r²SCAN predicts that Ba2SrSn3O9 (space group P4/mmm) has an electron effective mass m* of 0.21 m_0.
PBEsol gives Ga5AlN6 (space group R3) an electron effective mass m* of 0.20 m_0.
PBE predicts that titanium orthosilicate (space group P-42_1m) has an electron effective mass m* of 2.18 m_0.
optB88-vdW gives Mo1 S4 W1 (space group P-6m2) an electron effective mass m* of 0.56 m_0.
PBEsol gives Hf3ZrO8 (space group I-42m) an electron effective mass m* of 0.79 m_0.
PBEsol gives RbCuTiN2 (space group P-4m2) (+1.5% uniaxial strain along [100]) an electron effective mass m* of 0.42 m_0.
PBE predicts that Cd3 S2 Se2 Zn1 (space group Pm) (+1.5% uniaxial strain along [010], other dimensions held) has an electron effective mass m* of 0.09 m_0.
PBE predicts that Al2 O6 Sc1 Y1 (space group I-42m) has an electron effective mass m* of 1.05 m_0.
PBEsol predicts that Pb2SnTiO6 (space group P21/c) (+3% biaxial strain in the (001) plane) has an electron effective mass m* of 0.49 m_0.
PBE+SOC gives rock salt thallium bromide (space group Fm-3m) (on the lattice of TlI) an electron effective mass m* of 0.41 m_0. Experiment gives unstrained TlBr (Pm-3m) an electron mass of 0.52 m_e (polaron mass, cyclotron resonance).
PBE gives potassium aluminum molybdate (space group P-3m1) (+2.4% biaxial strain in the (0001) plane, other dimensions held) (remark: doubtful) an electron effective mass m* of 4.13 m_0.
PBEsol gives Ge3 Si7 (space group Imm2) (+1.6% biaxial strain in the (001) plane, other dimensions held) (remark: doubtful: the gap is so narrow that the bands may be inverted) an electron effective mass m* of 0.23 m_0.